r2SCAN+rVV10 run on Tl2GeF6 (space group Fm-3m) finished: energy of formation = -2.48 eV/atom
rev-vdW-DF2 run on CsInCl3 (space group Fm-3m, no. 225) finished: energy of formation = -1.63 eV/atom
DFT (r2SCAN) run on CuZr3Te6 (space group P31m, no. 157) finished: energy of formation = -0.91 eV/atom
r2SCAN+rVV10 run on EuSn2Cl6 (space group P-62m) finished: energy of formation = -1.73 eV/atom